Within rev-vdW-DF2, an adsorbed layer of CH₂CHCH₂ on Si-terminated CoSi₂(111) (slab cell with a surface area of 1.12 nm²) (remark: not checked against measurements; the surface itself rearranges; the thin slab's top layer has slid) is found to have an E_form per adsorbate (mean, 4.5 nm⁻², reference states CH₄(g), H₂(g)) of 2.67 eV, an E_form per adsorbate (mean, 5.4 nm⁻², reference states CH₄(g), H₂(g)) of 2.75 eV, an E_form per adsorbate (mean, 6.3 nm⁻², reference states CH₄(g), H₂(g)) of 2.81 eV and an E_form per adsorbate (mean, 8.1 nm⁻², reference states CH₄(g), H₂(g)) of 2.97 eV.